hexagonal CuLa₂Si₂Zn (P-6m2), neutral Si-on-Cu antisite defect, 24-atom supercell, referenced to the pure elements by DFT (r2SCAN) => E_form -0.95 eV
Ga7AlP4As4 (P3m1), Ge substituting for As (site 4 of 4), 1 in 12 by mTASK => calculated widest band gap in the vicinity of the Fermi level 1.444 eV, calculated E_gap (HOMO-LUMO) 0.000 eV
PbFCl-type ClEuO, neutral Li interstitial, 24 atoms per supercell by DFT-PBEsol => largest displacement magnitude among host-lattice atoms 0.062 Å
MnNi2Cu (I4/mmm), (100) surface, 3.6 Å film by DFT-PBEsol => electron work function 4.74 eV
trigonal Ga₃Ge₂O₁₄Pb₃Sb (P321), neutral Ga vacancy, 46-atom supercell, referenced to the pure elements by SevenNet-0 (machine-learned potential) => E_form 7.50 eV
hexagonal Al₃RuSn₂Y₃ (10-10) (P-62m), 6.2 Å thick film by PBEsol+DMFT => maximum dynamically screened moment of a d shell in the paramagnetic state 0.072 μ_B, largest instantaneous d-electron local moment 1.455 μ_B, mass enhancement factor 1.018
monoclinic La₆RuTe₅ (100) (C2/m), 11.0 Å thick film by DFT-PBEsol => calculated bandgap 0.00 eV
tetragonal Ag₄RuY₅ (101) (P4/mmm), 10.3 Å thick film by DFT-PBEsol => calculated bandgap 0.00 eV
monoclinic PtS₈Sn₃ (P2/m), atomically thin sheet, 2-layer-thick film by rev-vdW-DF2 => electron affinity χ 5.08 eV
LiScTi2O6 (Pmc21), neutral Ti-on-Sc antisite, 40-atom cell, from the pure elements by hybrid DFT (HSE06) => E_form 1.95 eV
Fr2TeS2 (Cmc21) by PET-MAD-S 1.6 (machine-learned potential) => G_Hill 4.28 GPa, Young's modulus (Voigt–Reuss–Hill average) 11.58 GPa, Poisson's ratio (Voigt–Reuss–Hill average) 0.351, longitudinal sound speed in the polycrystalline material 1.860 km/s, polycrystalline shear wave velocity 0.891 km/s, θ_D from elastic constants 87.77 K
WMo2Al (P42/mmc) by DFT (r2SCAN) => atomic volume 15.2 Å^3/atom
GaSb (Cmc21) by DFT (r2SCAN) => atomic volume 28.8 Å^3/atom
hexagonal MoRu₇ (P-6m2) by DFT (r2SCAN) => unit cell dimension a 2.717 Å, c lattice constant 17.22 Å, calculated density 12.12 g/cm³, average nearest-neighbor distance 2.648 Å, minimum atomic pair distance r_min 2.630 Å
orthorhombic MoP₂ (Cmc2₁) by r²SCAN+D3(BJ) => density of states within about 0.4 eV of the Fermi energy 0.163 states/eV per atom
1T-VS2 (P-3m1) by HSE06+D3(BJ) => highest spin moment of any atom 1.262 μ_B
rhombohedral MgSn₄Te₅ (11-20) (R-3m), 8.8 Å thick film by vdW-DF-cx (remark: doubtful: it includes the strain energy of another functional's geometry) => surface energy per unit area 0.43 J/m^2
orthorhombic PtSi₂Zr₂ (Immm) by DFT-PBEsol => density of states within about 0.2 eV of the Fermi energy 0.554 states/eV per atom, G_Hill 104.4 GPa, Young's modulus (Voigt–Reuss–Hill average) 261.9 GPa, Poisson's ratio (Voigt–Reuss–Hill average) 0.254, longitudinal sound speed in the polycrystalline material 6.046 km/s, polycrystalline shear wave velocity 3.470 km/s
rock-salt InP (Fm-3m), Au substituting for In, 1 in 27 by DFT (r2SCAN) => energy of substitution 0.82 eV
L12 Pd₃Sn (Pm-3m), Au-on-Pd substitution, 1 in every 24 substituted by DFT (r2SCAN) => unit cell dimension a 4.009 Å, mean distance between the dopant and its 12 nearest neighbours 2.856 Å, relative change in volume per atom 0.489 %
SrMgIn3 (I-4m2), (100) surface, 9.3 Å film by WC => surface energy per unit area 0.80 J/m^2
monoclinic CdCl₂O₂PbSr (Cm), neutral Pb-on-Cd antisite defect, 28 atoms per supercell by DFT-PBEsol => calculated widest band gap in the vicinity of the Fermi level 2.425 eV, calculated E_gap (HOMO-LUMO) 2.425 eV
orthorhombic BaF₈Mo₂ (010) (Immm), 4.2 Å thick film by WC (remark: not the ground state) => highest spin moment of any atom 2.422 μ_B
K2HfTaO6 (Fm-3m) by rev-vdW-DF2 => density of states within about 0.4 eV of the Fermi energy 0.452 states/eV per atom